First-principles data

| Crystal | Space group | System | Theory | Result |
|---|---|---|---|---|
| WScN3 | Ama2 | at the lattice parameters of YWN3 | DFT (r2SCAN) | lowest optical phonon frequency at Γ (imaginary shown as negative) -108.8 cm^-1; mean electronic dielectric constant ε_∞ 7.343; mean long-wavelength refractive index 2.710 |
| Mg3HgS4 | P-43m | at 1 GPa | DFT-PBEsol | lowest optical phonon frequency at Γ (imaginary shown as negative) 51.66 cm^-1; lattice thermal conductivity (κ_xx + κ_yy + κ_zz)/3 at 300 K 4.739 W/m-K; lattice thermal conductivity (κ_xx + κ_yy + κ_zz)/3 at 300 K with one isotope per element 4.816 W/m-K |
| Hf2TaSe3Te3 | P3m1 | -4.5% biaxial strain in the (0001) plane | rVV10 | lowest optical phonon frequency at Γ (imaginary shown as negative) 18.03 cm^-1 |
| Ti2Te | P6_3/mmc | - | rev-vdW-DF2 | lowest optical phonon frequency at Γ (imaginary shown as negative) 78.16 cm^-1 |
| Ni2ScSi2 | I4/mmm | - | HISS | lowest optical phonon frequency at Γ (imaginary shown as negative) 171.6 cm^-1 |
| PdV2Si2 | Immm | - | DFT-PBEsol | lowest optical phonon frequency at Γ (imaginary shown as negative) 118.6 cm^-1 |
| Co2RuV | P4/mmm | - | DFT (r2SCAN) | lowest optical phonon frequency at Γ (imaginary shown as negative) 179.3 cm^-1 |
| Al3Ga2Sb2As3 | Cm | +1% biaxial strain in the (001) plane, other dimensions held | PET-OMAD-S (machine-learned potential) | lowest optical phonon frequency at Γ (imaginary shown as negative) 53.25 cm^-1 |
| Lu3GeSe2 | Immm | - | DFT (r2SCAN) | lowest optical phonon frequency at Γ (imaginary shown as negative) 74.10 cm^-1 |
| Ga6AuLa | P4/mmm | biaxially strained by -2% in the (100) plane | hybrid DFT (HSE06) | lowest optical phonon frequency at Γ (imaginary shown as negative) 42.63 cm^-1 |
| Cd3ZnSe4 | R3m | at 4 GPa | HSEsol | lowest optical phonon frequency at Γ (imaginary shown as negative) 23.42 cm^-1 |
| Hf2N2S | I4/mmm | - | SG4 | lowest optical phonon frequency at Γ (imaginary shown as negative) 12.40 cm^-1 |
| LaH2I | R-3m | +3% shear strain between [11-20] and [1-100] | rVV10 | lowest optical phonon frequency at Γ (imaginary shown as negative) 35.92 cm^-1 |
| half-Heusler SnPdZr | - | biaxially strained by +2% in the (111) plane | DFT (r2SCAN) | lowest optical phonon frequency at Γ (imaginary shown as negative) 163.2 cm^-1 |
| PdRb2H6 | Fm-3m | - | DFT (r2SCAN) | lowest optical phonon frequency at Γ (imaginary shown as negative) 76.46 cm^-1; mean electronic dielectric constant ε_∞ 2.658; mean long-wavelength refractive index 1.630; n_e − n_o 0.000 |
| lanthanum yttriate (LaYO3) | P-3m1 | P = 7.5 GPa | DFT (r2SCAN) | lowest optical phonon frequency at Γ (imaginary shown as negative) 85.26 cm^-1; lattice thermal conductivity (κ_xx + κ_yy + κ_zz)/3 at 300 K 6.335 W/m-K; κ_ph(300 K) perpendicular to the c axis 6.284 W/m-K; κ_ph ∥ c at 300 K 6.439 W/m-K; lattice thermal conductivity (κ_xx + κ_yy + κ_zz)/3 at 300 K with one isotope per element 6.338 W/m-K |
| SnAlMn | Pnma | - | DFT-PBEsol | lowest optical phonon frequency at Γ (imaginary shown as negative) 95.50 cm^-1 |
| AlSeCl7 | P1 | P = 6 GPa | rVV10 | lowest optical phonon frequency at Γ (imaginary shown as negative) 69.06 cm^-1 |
| Rb2HgF6 | Fm-3m | - | PET-MAD-S 1.6 (machine-learned potential) | lowest optical phonon frequency at Γ (imaginary shown as negative) 74.48 cm^-1 |
| Hf2FeLiO6 | R3 | at the lattice parameters of LiFeTi2O6 | DFT (r2SCAN) | lowest optical phonon frequency at Γ (imaginary shown as negative) 136.8 cm^-1 |
| CuAg2AsTe4 | I-4 | +2% (110) biaxial strain, out-of-plane dimension fixed | DFT-PBEsol | lowest optical phonon frequency at Γ (imaginary shown as negative) 33.93 cm^-1 |
| LaRbSSe | R3m | - | DFT (r2SCAN) | lowest optical phonon frequency at Γ (imaginary shown as negative) 67.54 cm^-1; lattice thermal conductivity (κ_xx + κ_yy + κ_zz)/3 at 300 K 2.681 W/m-K; κ_ph(300 K) perpendicular to the c axis 3.253 W/m-K; κ_ph ∥ c at 300 K 1.539 W/m-K; lattice thermal conductivity (κ_xx + κ_yy + κ_zz)/3 at 300 K with one isotope per element 2.712 W/m-K |
| Pb3Ge5 | Amm2 | biaxially strained by +1.5% in the (010) plane | DFT (r2SCAN) | lowest optical phonon frequency at Γ (imaginary shown as negative) 25.89 cm^-1 |
| Zn4BeS5 | I-4m2 | - | PET-MAD-S 1.6 (machine-learned potential) | lowest optical phonon frequency at Γ (imaginary shown as negative) 73.52 cm^-1; lattice thermal conductivity (κ_xx + κ_yy + κ_zz)/3 at 300 K 22.30 W/m-K; κ_ph(300 K) perpendicular to the c axis 25.04 W/m-K; lattice thermal conductivity (κ_xx + κ_yy + κ_zz)/3 at 300 K with one isotope per element 23.73 W/m-K |
| lithium hydroselenide (LiHSe) | Cc | [001] axis strained uniaxially by -1.6% | hybrid DFT (HSE06) | lowest optical phonon frequency at Γ (imaginary shown as negative) 80.77 cm^-1 |
| ScBiO2I2 | P4mm | - | SevenNet-l3i5+D3(BJ) (machine-learned potential) | lowest optical phonon frequency at Γ (imaginary shown as negative) 24.45 cm^-1 |
| Hg6S5Se | C2/m | - | DFT-PBEsol | lowest optical phonon frequency at Γ (imaginary shown as negative) -116.5 cm^-1 |
| Ga5P2As2Sb | R3m | - | PET-MAD-S 1.6 (machine-learned potential) | lowest optical phonon frequency at Γ (imaginary shown as negative) 43.59 cm^-1; lattice thermal conductivity (κ_xx + κ_yy + κ_zz)/3 at 300 K 20.86 W/m-K; κ_ph(300 K) perpendicular to the c axis 24.34 W/m-K; κ_ph ∥ c at 300 K 13.90 W/m-K; lattice thermal conductivity (κ_xx + κ_yy + κ_zz)/3 at 300 K with one isotope per element 21.33 W/m-K |
| BaSiP2O8 | C2/m | -3% uniaxial strain along [010], other dimensions held | DFT-PBEsol | lowest optical phonon frequency at Γ (imaginary shown as negative) 76.15 cm^-1; mean electronic dielectric constant ε_∞ 2.923; mean long-wavelength refractive index 1.710 |
| Rh7Al | Fm-3m | - | PET-MAD-S 1.6 (machine-learned potential) | lowest optical phonon frequency at Γ (imaginary shown as negative) 103.1 cm^-1 |
| TiCrSi3C5 | P3m1 | - | DFT-PBEsol | lowest optical phonon frequency at Γ (imaginary shown as negative) 80.61 cm^-1 |
| VNi6Bi | P4/mmm | - | DFT-PBEsol | lowest optical phonon frequency at Γ (imaginary shown as negative) 60.74 cm^-1 |